Computed values

c-elemental silicon, defect pair of a Li interstitial and a vacancy, net spin 2 μB at charge -1 and 1 μB at charge -2
functional: r2SCAN meta-GGA
remark: the spin is unsure; one charge would lose its carrier to a band; such values missed their lab check
E_rel (q = -1, from the q = -2 geometry): 0.10 eV
mean number of phonons emitted (Huang–Rhys factor) on relaxing in charge state -1 from the charge -2 geometry: 4.6
ħω_eff, charge state q = -1, along the -1/-2 configuration coordinate: 22 meV
E_rel (q = -2, from the q = -1 geometry): 0.11 eV
mean number of phonons emitted (Huang–Rhys factor) on relaxing in charge state -2 from the charge -1 geometry: 4.8
ħω_eff, charge state q = -2, along the -1/-2 configuration coordinate: 23 meV

Ga2O3 (amorphous), O atom (bonded to 3 Ga; 3.56 Å from the defect) at interstitial H (charge +1; as a hydroxyl; nearest metals Ga at 2.4 Å, Ga at 2.4 Å, Ga at 2.7 Å, Ga at 2.7 Å and Ga at 2.7 Å)
functional: LAK on r²SCAN geometries
remark: such values missed their lab check; a learned potential made the glass
NQCC C_Q for ¹⁷O: 6.05 MHz

breaking of the B–F bond of [B(OH)F2-F]⁻(aq) by a water molecule with the aid of HF, 3 further explicit waters, etchant at 1 mol/L, dissociative path
functional: LC-ωPBE-D3(BJ)/SMD//B3LYP-D4
remark: this method missed its lab check; rough, as its top isn't a saddle
Gibbs free energy barrier at 25 °C (largest rise from the reactants or any preceding minimum): 91.4 kJ mol⁻¹
lg(k/s⁻¹) per bond from Eyring theory at 25 °C and c(etchant) = 1 mol/L: -3.2

clean NiSi(010) with adsorbed N2H4, face indexed in Pnma with b the shortest axis, coverage 0.89 per nm², intact
functional: r²SCAN+rVV10
remark: the thin slab distorts; the surface is metastable, as it has a lower form; at best metastable, as a reacted form is lower in r2SCAN+rVV10
d_min(N_ads-Si_surf): 1.94 Å
largest change in nitrogen-nitrogen bond length on adsorption: 0.021 Å
largest adsorption-induced change in N-H bond length: 0.015 Å

B-substituted wurtzite AlN (4.17% cation-site substitution), (0001) film at +1% biaxial strain, one quasi-random Al46B2N48 cell, uniform polarization reversal through the layered hexagonal structure
functional: GGA-PBEsol
remark: not checked against measurements
ferroelectric switching energy barrier: 327.2 meV per formula unit
energy of the polarization-reversed state with respect to the starting state, for a fixed dopant arrangement: 0.0 meV per formula unit

the aqueous cleavage of the Si-Si bond of SiH2(SiH3)-SiH3 (a cluster model of silicon) by OH⁻ with N(CH3)4⁺, 3 further explicit waters, etchant at 1 mol/L, its parts already together, associative path
functional: ωB97M-V/SMD//B3LYP-D4
remark: this method missed its lab check
ΔG of the reactant complex vs. separated reactants (25 °C): 30.3 kJ mol⁻¹
activation free energy from the separated reactants to the first transition state (Si–O bond formation) at 25 °C: 45.8 kJ mol⁻¹
G_rel of the 1st intermediate (adduct, T = 25 °C, referenced to separated reactants): 27.1 kJ mol⁻¹
ΔG of the second intermediate vs. separated reactants (bond broken, new group bound to the center, 25 °C): 31.2 kJ mol⁻¹
G(product complex) − G(separated reactants) at 25 °C: -72.1 kJ mol⁻¹

SiI2CH3(ads) → CH3(ads) + SiI2(ads) on PtSi(011) with Si termination, axes b < a < c
functional: harmonic transition-state theory on r²SCAN+rVV10//rev-vdW-DF2
remark: the same calculation in rev-vdW-DF2 missed its lab check on barriers
log10 of the forward rate coefficient in s⁻¹ at 200 °C: -1.1
log10 of the forward rate coefficient in s⁻¹ at 300 °C: 1.4
log10 of the forward rate coefficient in s⁻¹ at 400 °C: 3.1
log10 of the reverse reaction rate per site in s⁻¹ at unit coverages and 300 °C: -1.7

hexagonal lanthanum sesquioxide, defect pair of a H interstitial and a H interstitial, charge +2, at a 4-fold site of O, C1 but nearly Cs symmetry, atom: the other of the defect's two H, with 1 O and 3 La as neighbours
functional: r2SCAN meta-GGA
largest eigenvalue of the on-site force-constant matrix (all other atoms held fixed): 34.6 eV/Å²
second-largest eigenvalue of the single-atom Hessian (all other atoms frozen): 5.05 eV/Å²
on-site IFC (softest axis, other atoms fixed): 3.40 eV/Å²
EZP(H) − EZP(D) in the harmonic approximation: 92 meV